Relaxed structures from a DFT study of Ru substituting for Al at the coincidence interface of Al3Sc(111) with N-terminated wurtzite AlN(000-1)

They can include metastable forms and reference structures, such as a clean host or a free molecule. Learned potentials proposed many of the starting structures, and made any amorphous part.

A periodic cell (Al132N52RuSc27), relaxed in r2SCAN with the first 42 atoms held:
212
Lattice="11.5584 0 0 -5.7792 10.0099 0 0.4357 -1.8215 26.6868" pbc="T T T"
Al 9.463 2.091 21.524
N 1.896 -0.734 21.646
N 5.02 0.044 21.645
N 8.093 0.797 21.587
N -0.288 1.554 21.588
N 5.932 3.157 21.632
N -2.54 3.924 21.591
N 0.586 4.606 21.641
N 3.678 5.422 21.628
N -1.651 6.96 21.646
N 4.521 8.515 21.634
N 2.839 2.342 21.706
N 6.767 6.238 21.708
N 1.432 7.695 21.701
Al 0.093 -0.245 22.242
Al 3.24 0.523 22.241
Al 6.345 1.363 22.238
Al 4.173 3.673 22.249
Al -1.172 5.153 22.244
Al 1.919 5.875 22.246
Al 4.947 6.727 22.242
Al -3.413 7.491 22.241
Al -0.34 8.261 22.237
Al 8.54 -0.987 22.253
Al 1.031 2.829 22.266
Al 7.252 4.425 22.26
Al 2.216 -0.417 24.783
Al 5.123 -0.433 24.786
Al 5.075 4.538 24.823
Al 2.209 4.629 24.821
Al -2.12 7.066 24.789
Al 3.72 7.064 24.816
Al 8.05 -0.421 24.884
Al 10.939 -0.405 24.853
Al 6.552 2.018 24.858
Al 0.74 2.106 24.886
Sc 3.612 2.074 24.883
Al 7.989 4.525 24.888
Al -0.712 4.599 24.859
Sc 6.587 7.032 24.88
Sc 0.801 7.121 24.885
Sc 9.444 2.069 24.973
Al 3.229 2.193 0.542
Al 1.766 4.726 0.55
Al 4.669 4.69 0.529
Al 0.323 7.217 0.529
Al 6.101 7.189 0.548
Al -3.996 9.718 0.547
Al -1.12 9.709 0.545
Al 1.808 9.707 0.549
Al 4.685 9.715 0.532
Sc 0.36 2.225 0.589
Sc 6.123 2.168 0.586
Al 9.026 2.194 0.584
Al -1.115 4.724 0.587
Al 7.543 4.689 0.583
Sc -2.588 7.216 0.585
Sc 3.226 7.207 0.589
Al 0.335 0.518 2.948
Sc 3.218 0.515 2.93
Al 6.115 0.507 2.934
Sc 9.01 0.505 2.943
Al 1.774 3.02 2.941
Al 4.667 3.007 2.938
Sc 0.334 5.531 2.933
Al 3.216 5.524 2.945
Sc 6.098 5.513 2.927
Al -4.017 8.023 2.935
Al -1.119 8.026 2.935
Al 1.782 8.024 2.943
Al 4.665 8.018 2.948
Al -1.108 3.017 2.967
Al 7.56 3.009 2.957
Al -2.566 5.514 2.954
Al 1.761 1.336 5.322
Al 4.671 1.335 5.297
Al 7.562 1.314 5.325
Al 0.331 3.83 5.324
Sc 3.212 3.836 5.297
Al 6.1 3.83 5.306
Al -1.106 6.328 5.304
Al 1.775 6.337 5.33
Al 4.654 6.338 5.322
Al 7.529 6.33 5.299
Al -2.571 8.837 5.298
Sc 0.329 8.833 5.304
Al 3.219 8.833 5.346
Sc 6.101 8.84 5.33
Al 10.439 1.321 5.357
Sc 8.995 3.828 5.369
Sc -2.601 7.12 7.572
Al 4.597 -0.358 7.669
Al 7.525 -0.379 7.723
Al 3.238 2.103 7.659
Sc 6.146 2.124 7.677
Sc 0.326 2.155 7.739
Al -1.103 4.646 7.744
Al 1.784 4.625 7.71
Al 4.676 4.631 7.674
Al 7.532 4.652 7.722
Al 0.304 7.139 7.699
Al 6.107 7.186 7.696
Al 1.794 -0.321 7.766
Al 10.458 -0.339 7.772
Al 9.004 2.135 7.758
Sc 3.226 7.152 7.757
Al 4.694 2.756 9.932
Al -1.273 8.018 9.883
Al 5.922 0.279 10.013
Al -2.596 5.395 10.046
Al 3.264 5.385 10.019
Al -4.029 8.123 9.986
Sc 8.861 0.501 10.138
Al 1.994 2.779 10.075
Sc 6.088 5.539 10.065
Al 1.699 7.925 10.108
Al -1.105 2.936 10.174
Al 7.491 3.003 10.243
Sc 0.374 5.38 10.16
Al 4.674 8.097 10.228
Al 0.425 0.501 10.278
Ru -2.669 7.154 11.826
Sc 3.304 0.513 11.96
Al 6.367 1.445 12.332
Al 0.775 3.15 12.339
Sc 3.816 3.745 12.289
Sc -0.159 8.27 12.322
Al 9.217 2.309 12.428
Al 7.528 4.698 12.413
Al 4.613 6.41 12.363
Al 2.941 8.868 12.429
Al -1.315 5.107 12.514
Al 1.931 6.108 12.459
Sc -5.085 8.441 12.571
N 3.253 0.595 14.162
N 0.973 2.888 14.25
N -3.484 7.566 14.178
N 0.177 -0.262 14.339
N 6.391 1.38 14.277
N 9.46 2.084 14.328
N 7.244 4.468 14.328
N 5.043 6.777 14.277
N 8.602 -0.976 14.356
N 4.11 3.659 14.354
N -1.207 5.175 14.431
N 1.882 5.968 14.407
N -0.285 8.311 14.388
Al -1.694 7.026 14.742
Al 5.019 0.103 14.799
Al -0.315 1.531 14.796
Al 2.774 2.349 14.8
Al 5.908 3.178 14.82
Al 6.812 6.256 14.826
Al 1.973 -0.666 14.863
Al 8.143 0.817 14.855
Al -2.544 3.891 14.869
Al 0.563 4.681 14.887
Al 3.68 5.466 14.856
Al 1.469 7.764 14.897
Al 4.589 8.543 14.898
N 5.01 0.09 16.72
N 2.783 2.352 16.711
N 5.912 3.149 16.732
N 6.8 6.244 16.734
N -1.672 7.001 16.706
N 1.944 -0.707 16.755
N 8.132 0.824 16.785
N -0.321 1.588 16.754
N -2.549 3.885 16.797
N 0.584 4.659 16.779
N 3.696 5.458 16.76
N 1.46 7.755 16.784
N 4.571 8.516 16.785
Al -1.203 5.209 17.247
Al -0.334 8.28 17.248
Al 8.567 -0.991 17.303
Al 0.146 -0.218 17.262
Al 3.251 0.584 17.302
Al 6.336 1.357 17.273
Al 9.469 2.1 17.32
Al 1.028 2.868 17.285
Al 4.123 3.645 17.258
Al 7.226 4.441 17.275
Al 1.908 5.956 17.298
Al 5.027 6.726 17.308
Al -3.416 7.501 17.295
N 8.55 -1.009 19.199
N 0.14 -0.239 19.17
N 3.239 0.567 19.204
N 6.322 1.344 19.174
N 1.057 2.858 19.186
N 4.129 3.637 19.176
N 7.219 4.452 19.181
N -1.188 5.206 19.165
N 1.903 5.941 19.202
N 5.015 6.722 19.207
N -3.429 7.488 19.203
N -0.325 8.27 19.18
N 9.467 2.097 19.325
Al 1.913 -0.732 19.741
Al 5.009 0.046 19.739
Al 8.047 0.75 19.681
Al -0.213 1.546 19.684
Al 5.906 3.149 19.734
Al -2.561 4.003 19.674
Al 0.58 4.65 19.735
Al 3.681 5.43 19.733
Al -1.645 6.987 19.737
Al 4.556 8.512 19.738
Al 2.828 2.359 19.772
Al 6.778 6.235 19.774
Al 1.436 7.716 19.758

A periodic cell (Al132N52RuSc27), relaxed in r2SCAN with the first 42 atoms held:
212
Lattice="11.5584 0 0 -5.7792 10.0099 0 0.4357 -1.8215 26.6868" pbc="T T T"
Al 9.463 2.091 21.524
N 1.896 -0.734 21.646
N 5.02 0.044 21.645
N 8.093 0.797 21.587
N -0.288 1.554 21.588
N 5.932 3.157 21.632
N -2.54 3.924 21.591
N 0.586 4.606 21.641
N 3.678 5.422 21.628
N -1.651 6.96 21.646
N 4.521 8.515 21.634
N 2.839 2.342 21.706
N 6.767 6.238 21.708
N 1.432 7.695 21.701
Al 0.093 -0.245 22.242
Al 3.24 0.523 22.241
Al 6.345 1.363 22.238
Al 4.173 3.673 22.249
Al -1.172 5.153 22.244
Al 1.919 5.875 22.246
Al 4.947 6.727 22.242
Al -3.413 7.491 22.241
Al -0.34 8.261 22.237
Al 8.54 -0.987 22.253
Al 1.031 2.829 22.266
Al 7.252 4.425 22.26
Al 2.216 -0.417 24.783
Al 5.123 -0.433 24.786
Al 5.075 4.538 24.823
Al 2.209 4.629 24.821
Al -2.12 7.066 24.789
Al 3.72 7.064 24.816
Al 8.05 -0.421 24.884
Al 10.939 -0.405 24.853
Al 6.552 2.018 24.858
Al 0.74 2.106 24.886
Sc 3.612 2.074 24.883
Al 7.989 4.525 24.888
Al -0.712 4.599 24.859
Sc 6.587 7.032 24.88
Sc 0.801 7.121 24.885
Sc 9.444 2.069 24.973
Al 3.23 2.213 0.539
Al 1.77 4.747 0.544
Al 4.669 4.71 0.528
Al 0.324 7.235 0.526
Al 6.103 7.208 0.549
Al -3.996 9.736 0.544
Al -1.121 9.728 0.538
Al 1.809 9.726 0.545
Al 4.687 9.733 0.53
Sc 0.362 2.245 0.585
Sc 6.123 2.188 0.583
Al 9.027 2.21 0.583
Al -1.113 4.746 0.583
Al 7.54 4.711 0.581
Sc -2.586 7.236 0.586
Sc 3.227 7.228 0.581
Al 6.114 0.543 2.927
Sc 9.012 0.54 2.936
Al 0.338 0.551 2.94
Sc 3.22 0.55 2.922
Al 4.668 3.045 2.931
Al 1.779 3.059 2.926
Sc 0.336 5.568 2.923
Al 3.219 5.562 2.935
Sc 6.098 5.553 2.931
Al -4.013 8.057 2.935
Al -1.122 8.06 2.931
Al 1.785 8.059 2.936
Al 4.669 8.055 2.939
Al 7.56 3.047 2.953
Al -1.106 3.055 2.959
Al -2.567 5.56 2.96
Al 1.77 1.38 5.303
Al 4.667 1.382 5.294
Al 7.558 1.368 5.308
Al 10.441 1.367 5.331
Al 0.334 3.907 5.305
Sc 3.215 3.89 5.283
Al 6.101 3.884 5.312
Al -1.116 6.388 5.312
Al 1.768 6.39 5.312
Al 4.657 6.39 5.329
Al 7.529 6.386 5.319
Al -2.572 8.881 5.304
Sc 0.33 8.888 5.281
Al 3.224 8.889 5.332
Sc 6.105 8.883 5.326
Sc 8.995 3.88 5.35
Al 4.603 -0.298 7.654
Al 7.514 -0.318 7.696
Al 1.815 -0.241 7.697
Al 3.25 2.168 7.654
Sc 6.156 2.183 7.669
Al 9.014 2.182 7.72
Sc 0.339 2.279 7.657
Al -1.117 4.729 7.715
Al 1.812 4.715 7.693
Al 4.67 4.698 7.683
Al 7.528 4.707 7.718
Sc -2.646 7.185 7.683
Al 0.295 7.222 7.685
Sc 3.196 7.213 7.691
Al 10.459 -0.327 7.82
Al 6.027 7.303 7.841
Al 0.425 0.647 9.874
Al 4.707 2.838 9.927
Al -1.377 8.116 9.926
Al 5.918 0.323 10.022
Al 2.025 2.994 10.018
Al 1.789 7.99 10.047
Al -1.108 3.044 10.125
Al 7.553 3.026 10.15
Al -2.561 5.531 10.147
Sc 0.375 5.47 10.092
Sc 6.152 5.528 10.096
Al 3.339 5.655 10.091
Al -4.279 8.263 10.097
Sc 8.887 0.542 10.154
Ru 4.605 8.212 10.213
Sc 3.239 0.553 11.946
Sc -0.022 -0.451 12.273
Al 6.454 1.482 12.324
Al 0.785 2.756 12.34
Sc 3.819 3.838 12.278
Al 4.771 6.618 12.328
Al -3.16 7.38 12.319
Sc -0.054 8.323 12.283
Al 7.432 4.467 12.423
Al -1.239 4.994 12.442
Al 1.9 6.16 12.442
Al 2.869 8.823 12.402
Al 9.361 2.24 12.456
N 3.241 0.551 14.141
N 6.385 1.342 14.272
N 0.983 2.858 14.292
N 4.111 3.641 14.34
N 7.24 4.42 14.342
N 5.012 6.734 14.297
N -3.413 7.465 14.254
N 0.122 -0.236 14.373
N 9.457 2.087 14.381
N -1.194 5.167 14.37
N 1.893 5.928 14.383
N -0.298 8.267 14.355
N 2.829 9.021 14.363
Al 1.933 -0.732 14.787
Al 5.007 0.064 14.788
Al 2.781 2.323 14.789
Al 5.895 3.139 14.826
Al 6.785 6.221 14.818
Al -1.631 6.975 14.841
Al 8.143 0.8 14.866
Al -0.328 1.561 14.869
Al -2.541 3.89 14.874
Al 0.577 4.651 14.866
Al 3.682 5.445 14.863
Al 1.476 7.738 14.868
Al 4.577 8.494 14.905
N 1.933 -0.736 16.712
N 5.008 0.06 16.71
N 2.79 2.328 16.707
N 5.907 3.125 16.736
N 6.793 6.218 16.731
N -1.653 6.973 16.748
N 8.128 0.81 16.795
N -0.323 1.578 16.797
N -2.542 3.884 16.803
N 0.58 4.644 16.769
N 3.69 5.433 16.767
N 1.459 7.736 16.767
N 4.571 8.495 16.79
Al 8.566 -1.008 17.299
Al 0.148 -0.24 17.263
Al 3.24 0.552 17.282
Al 6.33 1.335 17.274
Al 9.461 2.092 17.331
Al 1.038 2.857 17.286
Al 4.121 3.622 17.263
Al 7.223 4.424 17.274
Al -1.191 5.183 17.281
Al 1.906 5.94 17.295
Al 5.024 6.704 17.311
Al -3.425 7.483 17.286
Al -0.32 8.266 17.267
N 8.549 -1.02 19.197
N 0.143 -0.251 19.17
N 3.235 0.55 19.193
N 6.318 1.332 19.174
N 1.062 2.852 19.188
N 4.129 3.625 19.18
N 7.217 4.442 19.181
N -1.184 5.193 19.182
N 1.901 5.933 19.201
N 5.014 6.71 19.209
N -3.43 7.478 19.197
N -0.32 8.262 19.188
N 9.463 2.091 19.33
Al 1.912 -0.742 19.743
Al 5.005 0.039 19.741
Al 8.045 0.74 19.681
Al -0.213 1.539 19.68
Al 5.905 3.14 19.735
Al -2.564 3.996 19.68
Al 0.586 4.64 19.743
Al 3.68 5.42 19.733
Al -1.646 6.98 19.738
Al 4.556 8.502 19.738
Al 2.829 2.346 19.771
Al 6.777 6.226 19.774
Al 1.44 7.707 19.764

A slab (Al132N52RuSc27, net moment 6.4 μB), relaxed in r2SCAN with the first 42 atoms held:
212
Lattice="11.5584 0 0 -5.7792 10.0099 0 0 0 37.7" pbc="T T F"
N 8.093 0.797 13.529
N -0.288 1.554 13.53
Al 9.463 2.091 13.466
N 9.018 3.924 13.533
N 5.02 0.044 13.587
N 2.839 2.342 13.647
N 5.932 3.157 13.574
N 0.586 4.606 13.583
N 3.678 5.422 13.57
N 6.767 6.238 13.65
N -1.651 6.96 13.588
N 1.432 7.695 13.643
N 4.521 8.515 13.576
N -3.883 9.276 13.588
Al 3.24 0.523 14.183
Al 6.345 1.363 14.18
Al 1.031 2.829 14.208
Al 4.173 3.673 14.19
Al 7.252 4.425 14.202
Al -1.172 5.153 14.186
Al 1.919 5.875 14.188
Al 4.947 6.727 14.184
Al -3.413 7.491 14.183
Al -0.34 8.261 14.179
Al 2.761 9.023 14.195
Al 5.872 9.765 14.184
Al -2.12 7.066 16.731
Al -3.563 9.593 16.725
Al -0.656 9.577 16.728
Al 6.552 2.018 16.8
Al 0.74 2.106 16.828
Sc 3.612 2.074 16.824
Al 5.075 4.538 16.765
Al 7.989 4.525 16.83
Al -0.712 4.599 16.801
Al 2.209 4.629 16.763
Sc 6.587 7.032 16.822
Sc 0.801 7.121 16.827
Al 3.72 7.064 16.758
Al 2.271 9.589 16.826
Al 5.16 9.605 16.795
Sc 9.444 2.069 16.915
N 3.24 0.551 6.542
N 4.124 3.631 6.534
N 1.892 5.927 6.54
N 5.008 6.716 6.501
N -3.433 7.481 6.542
N -0.328 8.248 6.52
N 6.351 1.312 6.553
N 0.998 2.846 6.591
N 7.237 4.399 6.554
N -1.214 5.17 6.566
N 2.786 9.017 6.559
N 5.895 9.795 6.617
Al 5.07 0.016 6.835
N 9.461 2.089 6.815
Al 0.519 4.604 6.85
Al -1.601 6.952 6.843
Al 4.616 8.488 6.845
Al 8.087 0.833 6.873
Al -0.296 1.562 6.86
Al 2.733 2.362 6.863
Al 5.918 3.053 6.857
Al 9.06 3.909 6.875
Al 3.721 5.473 6.853
Al 6.728 6.217 6.851
Al 1.393 7.744 6.859
Al -3.929 9.295 6.878
N 4.982 0.037 8.81
Al 9.452 2.083 8.833
N 2.843 2.329 8.798
N 5.895 3.166 8.797
N 0.59 4.684 8.816
N 3.657 5.402 8.799
N 6.806 6.215 8.793
N -1.682 6.985 8.814
N 1.465 7.715 8.797
N 4.523 8.494 8.816
N -3.842 9.263 8.815
N 8.104 0.757 8.889
N 8.976 3.917 8.889
N -0.308 1.581 8.967
Al 6.319 1.326 9.183
Al 1.042 2.874 9.185
Al -1.202 5.192 9.195
Al 5 6.709 9.203
Al -0.334 8.254 9.206
Al 5.893 9.766 9.171
Al 3.244 0.541 9.296
Al 4.125 3.629 9.288
Al 7.218 4.434 9.29
Al 1.899 5.936 9.291
Al -3.424 7.479 9.295
Al 2.779 8.988 9.296
N 6.309 1.343 11.149
N 3.227 0.55 11.217
N 1.07 2.87 11.162
N 4.128 3.632 11.204
N 7.208 4.443 11.202
N -1.182 5.19 11.159
N 1.904 5.939 11.21
N 5.007 6.704 11.169
N -3.436 7.475 11.218
N -0.317 8.253 11.18
N 2.762 8.981 11.209
N 5.908 9.738 11.15
Al 8.073 0.78 11.544
Al -0.274 1.557 11.457
N 9.448 2.096 11.456
Al 5.014 0.04 11.64
Al 9.009 3.947 11.551
Al 0.578 4.636 11.643
Al -1.644 6.965 11.643
Al 4.556 8.501 11.638
Al 2.809 2.349 11.678
Al 5.908 3.131 11.657
Al 3.682 5.429 11.652
Al 6.768 6.224 11.681
Al 1.436 7.714 11.678
Al -3.891 9.273 11.656
Al 5.12 7.924 19.149
Sc 0.804 0.431 19.222
Al 3.676 0.389 19.168
Sc 6.567 0.367 19.221
Al 9.469 0.385 19.204
Al -0.663 2.932 19.205
Al 2.206 2.935 19.17
Al 5.119 2.894 19.152
Al 7.974 2.896 19.206
Sc -2.148 5.419 19.222
Al 0.765 5.408 19.151
Sc 3.669 5.41 19.228
Al 6.542 5.38 19.171
Al -3.549 7.926 19.168
Al -0.684 7.912 19.166
Al 2.254 7.909 19.171
Sc -2.109 8.744 21.541
Al -0.655 1.238 21.568
Al 2.225 1.243 21.558
Al 5.116 1.231 21.557
Al 8 1.229 21.57
Al -2.116 3.746 21.569
Al 3.665 3.745 21.562
Sc 6.546 3.735 21.558
Sc 0.782 3.752 21.552
Al -3.561 6.241 21.557
Al -0.67 6.245 21.552
Al 2.231 6.242 21.564
Al 5.111 6.237 21.563
Al 0.782 8.742 21.557
Sc 3.676 8.737 21.555
Al -4.995 8.751 21.553
Al 0.78 2.075 23.922
Sc 3.665 2.084 23.922
Al 6.557 2.075 23.935
Sc 9.453 2.072 23.934
Al -0.661 4.569 23.927
Al 2.225 4.579 23.934
Al 5.108 4.576 23.939
Al 7.995 4.568 23.925
Al -2.112 7.073 23.904
Sc 0.781 7.074 23.921
Al 3.669 7.073 23.937
Sc 6.552 7.073 23.919
Al -3.562 9.588 23.901
Al -0.661 9.584 23.907
Al 2.226 9.582 23.936
Al 5.113 9.583 23.927
Al 3.672 0.438 26.232
Sc -2.112 5.399 26.249
Al -3.569 7.908 26.236
Sc 0.778 0.408 26.286
Sc 6.544 0.396 26.292
Al 9.441 0.423 26.32
Al -0.66 2.903 26.307
Al 2.216 2.919 26.317
Al 5.127 2.916 26.32
Al 7.994 2.894 26.317
Al 0.775 5.404 26.307
Sc 3.664 5.417 26.329
Al 6.56 5.402 26.302
Al -0.638 7.898 26.265
Al 2.217 7.907 26.302
Al 5.112 7.914 26.297
Sc -2.112 8.82 28.482
Al 9.456 3.56 28.618
Al -3.508 6.303 28.609
Al -0.733 6.28 28.638
Sc 3.659 8.734 28.64
Al 8.019 1.232 28.722
Al 2.223 1.263 28.67
Al 5.188 1.273 28.72
Sc 0.763 3.762 28.719
Al 3.698 3.795 28.723
Al 5.131 6.245 28.728
Al 2.194 6.267 28.747
Al -4.99 8.753 28.653
Al 0.785 8.763 28.726
Sc 6.598 3.782 28.758
Al -0.704 1.223 28.857
Al -2.198 5.037 30.728
Ru -2.058 7.432 30.661
Al -0.715 9.587 30.938
Al 0.914 1.871 31.021
Sc 3.771 2.125 31.032
Sc 6.815 6.936 31.039
Al 3.742 7.057 31.049
Al 5.295 9.461 30.974
Al -3.507 9.566 31.045
Al 2.337 4.62 31.078
Al 5.008 4.697 31.111
Sc 0.545 6.965 31.068

A slab (Al133N52Sc27, net moment 6.4 μB), relaxed in r2SCAN with the first 42 atoms held:
212
Lattice="11.5584 0 0 -5.7792 10.0099 0 0 0 37.7" pbc="T T F"
N 8.093 0.797 13.529
N -0.288 1.554 13.53
Al 9.463 2.091 13.466
N 9.018 3.924 13.533
N 5.02 0.044 13.587
N 2.839 2.342 13.647
N 5.932 3.157 13.574
N 0.586 4.606 13.583
N 3.678 5.422 13.57
N 6.767 6.238 13.65
N -1.651 6.96 13.588
N 1.432 7.695 13.643
N 4.521 8.515 13.576
N -3.883 9.276 13.588
Al 3.24 0.523 14.183
Al 6.345 1.363 14.18
Al 1.031 2.829 14.208
Al 4.173 3.673 14.19
Al 7.252 4.425 14.202
Al -1.172 5.153 14.186
Al 1.919 5.875 14.188
Al 4.947 6.727 14.184
Al -3.413 7.491 14.183
Al -0.34 8.261 14.179
Al 2.761 9.023 14.195
Al 5.872 9.765 14.184
Al -2.12 7.066 16.731
Al -3.563 9.593 16.725
Al -0.656 9.577 16.728
Al 6.552 2.018 16.8
Al 0.74 2.106 16.828
Sc 3.612 2.074 16.824
Al 5.075 4.538 16.765
Al 7.989 4.525 16.83
Al -0.712 4.599 16.801
Al 2.209 4.629 16.763
Sc 6.587 7.032 16.822
Sc 0.801 7.121 16.827
Al 3.72 7.064 16.758
Al 2.271 9.589 16.826
Al 5.16 9.605 16.795
Sc 9.444 2.069 16.915
N 3.24 0.551 6.542
N 4.124 3.631 6.534
N 1.892 5.927 6.54
N 5.008 6.716 6.501
N -3.433 7.481 6.542
N -0.328 8.248 6.52
N 6.351 1.312 6.554
N 0.997 2.845 6.595
N 7.237 4.399 6.555
N -1.214 5.17 6.566
N 2.786 9.017 6.56
N 5.895 9.795 6.621
Al 5.07 0.016 6.836
N 9.461 2.09 6.816
Al -1.601 6.952 6.843
Al 4.616 8.488 6.846
Al 8.087 0.833 6.875
Al -0.297 1.562 6.862
Al 2.733 2.362 6.864
Al 5.918 3.054 6.858
Al 9.06 3.909 6.876
Al 0.518 4.604 6.851
Al 3.72 5.473 6.853
Al 6.728 6.217 6.852
Al 1.393 7.744 6.859
Al -3.928 9.295 6.879
N 4.982 0.037 8.81
Al 9.451 2.083 8.835
N 2.844 2.328 8.799
N 5.895 3.166 8.798
N 0.59 4.685 8.816
N 3.656 5.402 8.8
N 6.806 6.215 8.794
N -1.682 6.985 8.814
N 1.465 7.715 8.797
N 4.522 8.493 8.817
N -3.841 9.263 8.816
N 8.103 0.757 8.89
N 8.976 3.917 8.889
N -0.309 1.581 8.972
Al 6.318 1.326 9.183
Al 1.042 2.875 9.183
Al -1.202 5.193 9.196
Al 5 6.709 9.204
Al -0.334 8.254 9.206
Al 5.893 9.766 9.169
Al 3.244 0.541 9.296
Al 4.126 3.63 9.288
Al 7.218 4.434 9.29
Al 1.899 5.936 9.292
Al -3.424 7.479 9.296
Al 2.778 8.988 9.296
N 6.309 1.343 11.149
N 3.227 0.55 11.218
N 1.071 2.871 11.162
N 4.128 3.632 11.204
N 7.208 4.443 11.203
N -1.182 5.19 11.159
N 1.904 5.94 11.21
N 5.007 6.704 11.17
N -3.436 7.474 11.219
N -0.318 8.253 11.18
N 2.762 8.981 11.21
N 5.908 9.737 11.15
Al 8.073 0.78 11.544
Al -0.274 1.557 11.452
N 9.447 2.096 11.455
Al 5.014 0.041 11.64
Al 9.009 3.948 11.551
Al 0.578 4.636 11.643
Al -1.644 6.965 11.643
Al 4.556 8.501 11.638
Al 2.809 2.349 11.679
Al 5.908 3.131 11.657
Al 3.682 5.429 11.652
Al 6.768 6.224 11.681
Al 1.435 7.714 11.679
Al -3.892 9.273 11.656
Al 5.121 7.923 19.149
Sc 0.806 0.43 19.223
Al 3.677 0.39 19.169
Sc 6.567 0.368 19.222
Al 9.471 0.385 19.203
Al -0.661 2.931 19.205
Al 2.208 2.934 19.172
Al 5.119 2.894 19.153
Al 7.975 2.896 19.205
Sc -2.147 5.419 19.222
Al 0.767 5.409 19.151
Sc 3.669 5.408 19.223
Al 6.542 5.382 19.171
Al -3.547 7.927 19.167
Al -0.683 7.913 19.165
Al 2.255 7.909 19.17
Al -0.667 6.247 21.549
Sc -2.107 8.745 21.545
Al -0.653 1.238 21.569
Al 2.229 1.245 21.563
Al 5.115 1.233 21.559
Al 8.003 1.229 21.569
Al -2.115 3.743 21.565
Al 3.667 3.739 21.561
Sc 6.55 3.736 21.556
Sc 0.782 3.751 21.553
Al -3.561 6.243 21.555
Al 2.234 6.242 21.558
Al 5.112 6.236 21.559
Al 0.784 8.742 21.555
Sc 3.679 8.738 21.553
Al -4.993 8.751 21.555
Al 0.781 2.072 23.927
Sc 3.668 2.076 23.943
Al 6.561 2.074 23.932
Sc 9.456 2.071 23.933
Al -0.663 4.57 23.924
Al 2.231 4.575 23.917
Al 5.11 4.572 23.922
Al 8.002 4.568 23.923
Al -2.108 7.076 23.909
Sc 0.788 7.078 23.912
Al 3.673 7.079 23.926
Sc 6.556 7.075 23.917
Al -3.555 9.587 23.915
Al -0.66 9.585 23.912
Al 2.231 9.583 23.931
Al 5.118 9.583 23.926
Al -3.545 7.932 26.245
Sc 0.775 0.409 26.294
Al 3.672 0.396 26.301
Sc 6.554 0.405 26.279
Al 9.445 0.425 26.322
Al -0.669 2.896 26.318
Al 2.215 2.908 26.325
Al 5.124 2.909 26.318
Al 7.997 2.892 26.321
Sc -2.112 5.398 26.251
Al 0.793 5.386 26.269
Sc 3.671 5.408 26.291
Al 6.548 5.38 26.272
Al -0.661 7.929 26.251
Al 2.214 7.905 26.3
Al 5.127 7.91 26.302
Al -0.556 6.31 28.459
Al 7.901 6.293 28.479
Sc -2.109 8.679 28.648
Sc 3.662 8.743 28.637
Al 2.239 1.226 28.679
Al 5.144 1.236 28.682
Al 8.004 1.243 28.733
Al 9.432 3.583 28.665
Sc 0.756 3.773 28.715
Al 3.685 3.783 28.705
Al 2.247 6.25 28.696
Al 5.094 6.231 28.699
Al -4.985 8.767 28.669
Al 0.791 8.787 28.694
Sc 6.569 3.767 28.76
Al -0.72 1.245 28.878
Al -2.083 5.548 30.457
Sc 0.643 7.021 30.947
Al 0.902 1.964 31.012
Sc 3.783 2.105 31.025
Al 3.722 7.05 31.035
Sc 6.76 6.985 30.97
Al 5.247 9.48 30.961
Al -0.518 9.674 30.955
Al 2.323 4.613 31.071
Al 4.989 4.7 31.107
Al -3.618 9.659 31.115
Al -2.034 7.759 31.859
